Calculated properties

Q: What does binary-encounter-Bethe (BEB) theory on G0W0 levels//ωB97X-D3(BJ) give for gaseous CHCl2Br (name: bromodichloromethane) (remark: this method missed its lab check)?
A: The maximum total electron ionization cross section σ_max is 13.1 Å².

Task: estimate the r2SCAN+rVV10 result for a rearranged form of hydroxylated tetragonal SrTiO3(001), SrO-ended, with OH that bridge two Sr and lattice OH, after replacing 3.3 OH per nm² by Cl (1.21 nm² cell).
Answer: change in the vacuum level from the unmodified surface, with potentials aligned deep in the slab 2.63 eV

Q: What does HSE06 on r2SCAN geometries give for an O atom (bonded to 2 In and 1 Ga; 2.89 Å from the defect) at an O vacancy (charge 0; the missing O was bonded to 2 In and 1 Ga; nearest metals Ga at 1.6 Å, In at 2.0 Å, In at 2.6 Å, In at 3.1 Å and In at 3.4 Å) in a-InGaO (In:Ga = 2:1) (remark: such values missed their lab check; a learned potential made the glass)?
A: The ¹⁷O C_Q is 6.34 MHz.

Task: estimate the LAK on r2SCAN geometries result for an O atom (bonded to 4 In at 2.14 to 2.22 Å) (the higher in coupling of 2 such) in a-InZnO (In:Zn = 5:1) (non-defective cell, melt-quench realization 3) (remark: such values missed their lab check; a learned potential made the glass).
Answer: ¹⁷O C_Q 1.71 MHz

Q: What does PBEsol give for a single W adatom on Cu(111) with Ir in a quarter of its top layer (remark: not checked against measurements; the adatom is metastable, as it's lower once it enters or rearranges the surface; it may sink or react before it hops; the added element's arrangement is assumed)?
A: The Ed (hopping, easiest direction) is 0.391 eV and the adatom–substrate atom exchange barrier is 0.808 eV.

Q: What does r2SCAN+rVV10//rev-vdW-DF2 give for the reaction Ti(C6H6)2* → Ti(cyclo[CCHCHCHCHCH])(C6H6)* + H* on Si-terminated C54-TiSi2(111) precovered with 13.2 H per nm² (in-plane cell area 1.82 nm²) (remark: the same calculation in rev-vdW-DF2 missed its lab check on clean surfaces' barriers; the layer has a lower arrangement that the search missed; the surface itself rearranges; counts from the reactant's rearranged layer; the search may have missed a lower arrangement of the layer; may include a further rebuilding of the surface; any barrier to entering the layer is left out)?
A: The Ea,app (from the gas-phase reactant) is 0.23 eV.

Task: estimate the rev-vdW-DF2 result for Co(CO)3(NO) on Al/Co-terminated CoAl(110) with 4.4 preadsorbed CH3 per nm² (in-plane cell area 0.91 nm²) (remark: the layer rearranges into a higher form than its reference, and a lower one may exist).
Answer: nearest-neighbor distance from adsorbate Co to surface Co 2.46 Å, shortest Co-Al distance (adsorbate Co, surface Al) 2.77 Å, shortest C-Co distance (adsorbate C, surface Co) 1.81 Å, shortest N-Al distance (adsorbate N, surface Al) 1.84 Å, shortest N-Co distance (adsorbate N, surface Co) 1.86 Å and shortest O-Al distance (adsorbate O, surface Al) 1.83 Å

Q: What does r2SCAN molecular dynamics give for the recoil ejection of H from the surface of surface formed when 1.7 H atoms per nm² are added to clean Si(100) with p(2×2) dimer buckling (1.18 nm² slab at 0 K, outermost H launched along the outward normal, 1 bond to substrate Si) (remark: this method missed its lab check on differences between elements' cohesive energies; from the kinematics of one elastic head-on hit from behind, so not a sputtering threshold)?
A: The lowest helium ion kinetic energy that can impart the threshold recoil is 5.59 eV, the lowest neon ion kinetic energy that can impart the threshold recoil is 19.8 eV, the lowest argon ion kinetic energy that can impart the threshold recoil is 37.4 eV, the lowest krypton ion kinetic energy that can impart the threshold recoil is 76.5 eV, the lowest xenon ion kinetic energy that can impart the threshold recoil is 119 eV and the knock-on threshold (incident electron energy) is 1.65 keV.

Q: What does ωB97M-V/C-PCM//B3LYP-D4 give for the aqueous cleavage of the Si-N bond of SiF3-NHSi(NH2)3 (a cluster model of silicon nitride) by HF with H3O⁺ (3 further explicit waters, etchant at 1 mol/L, its parts already together, associative path) (remark: this method missed its lab check)?
A: The Gibbs free energy of the third intermediate (adduct) relative to the separated reactants at 25 °C is -95.6 kJ/mol, the G(INT4, adduct) − G(separated reactants) at 25 °C is -79.4 kJ/mol, the G(TS5, Si–N cleavage) − G(separated reactants) at 25 °C is -73.8 kJ/mol and the free energy of the product complex with respect to the isolated reactants at 25 °C is -105.1 kJ/mol.

Q: What does harmonic transition-state theory on r2SCAN+rVV10//rev-vdW-DF2 give for the reaction cyclo[CCCH2CHCCHCHCH]* → cyclo[CCCHCHCCHCHCH]* + H* on Rh(100) (remark: the same calculation in rev-vdW-DF2 missed its lab check on barriers)?
A: The log10 of the forward rate coefficient in s⁻¹ at 200 °C is 4.5, the log10 of the forward rate coefficient in s⁻¹ at 300 °C is 6.1, the log10 of the forward rate coefficient in s⁻¹ at 400 °C is 7.2 and the common logarithm of the rate constant of the back reaction in s⁻¹ per site, at 300 °C and unit coverages is 4.7.

Q: What does PBEsol give for the band of the bend of NH bonded to Hf and Si (one mode per cell) at the reacting site after the step N-Hf(NH2)(NEtMe)2* + NH3 → N-Hf(NH2)2(NEtMe)* + HNEtMe (earlier: Hf(NEtMe)4 binds at N-H and loses NEtMe as HNEtMe, then NH3 replaces the grafted group's NEtMe with NH2, releasing HNEtMe) on (0001) face of beta-Si3N4 carrying 6.0 NH2 sites and 6.0 NH sites per nm² (in-plane cell area of 1.5 nm²) (remark: not checked against measurements; the product may have lower forms)?
A: The integrated IR absorption intensity per cell, polarised along the surface normal is 98 km/mol.

Q: What does r2SCAN give for indium interstitial migration in Ta4N5 (space group I4/m) (remark: not checked against measurements; a lower path may be missing)?
A: The migration barrier Em (∥ [001]) is 4.28 eV, the upper bound on the barrier to 3D long-range migration, Em is 4.87 eV and the solution energy at the highest saddle point, relative to bulk In is 8.89 eV.

Task: estimate the HSE06 on r2SCAN geometries result for an O atom (bonded to 1 In, 1 Ga and 1 Zn; 3.03 Å from the defect) at an O vacancy holding one H (charge -1; as H on metal; the missing O was bonded to 2 In, 1 Ga and 1 Zn; nearest metals Zn at 2.0 Å, In at 2.2 Å, In at 2.3 Å, Ga at 2.5 Å and Ga at 3.3 Å) in non-crystalline In–Ga–Zn oxide with [In]:[Ga]:[Zn] = 4:1:1 (remark: such values missed their lab check; a learned potential made the glass; it may ionize in a larger cell; metals trap two of the electrons, and in HSE06 such forms are almost never as stable as charge +1).
Answer: ¹⁷O C_Q 4.78 MHz

Q: What does LC-ωPBE-D3(BJ)/SMD//B3LYP-D4 give for Ti-O bond scission in TiF3-OSi(OH)3 (Ti silicate cluster model) by H2O2 in water without O-O bond cleavage (3 additional explicit water molecules, 1 M etchant, pathway in which the metal first binds the incoming group) (remark: this method missed its lab check; in ωB97M-V/SMD it lies below a neighboring minimum, so is no barrier from that side; includes the metal's uptake of water; the metal may hold too few waters; forms with a further bridge, which can be much lower, were left out)?
A: The Gibbs free energy change from the isolated reactants to the second transition state (hydrogen transfer) at 25 °C is -3.9 kJ/mol, the Gibbs free energy of TS3 (H transfer) relative to the separated reactants at 25 °C is -10.0 kJ/mol and the relative Gibbs energy of TS4 (hydrogen transfer, 25 °C, separated reactants taken as zero) is -13.4 kJ/mol.

Task: estimate the PBEsol ΔSCF on r2SCAN+rVV10 geometries result for a C atom (in CH3; bonded to 3 H, and to Ge of the surface) of the adsorbed product of the step AlMe3 → AlMe2* + Me* on bare (100)-oriented germanium surface with asymmetric dimers in a primitive (2×2) pattern (0.78 nm⁻² coverage) (remark: its lab check passed, but had no case like this; the product may have lower forms).
Answer: C 1s BE (vs. E_vac of the adsorbate-free surface, one-point calibration to experiment) 288.59 eV

Task: estimate the transition-state theory on r2SCAN+rVV10 result for the reaction O-H* + In(NMe2)3 → O-In(NMe2)2* + HNMe2 (first ligand exchange) on hydroxylated β-Ga2O3(010), with 5.8 terminal OH and 5.8 bridging OH per nm² (1.37 nm² cell) (remark: this method missed its lab check on barriers; a barrierless path may exist; a more strongly bound state lies off this path).
Answer: log10 k (s⁻¹) for barrier crossing from the adsorbed state, 100 °C 10.1, log10 k (s⁻¹) for barrier crossing from the adsorbed state, 200 °C 10.8, log10 k (s⁻¹) for barrier crossing from the adsorbed state, 300 °C 11.3 and log10 k (s⁻¹) for barrier crossing from the adsorbed state, 400 °C 11.6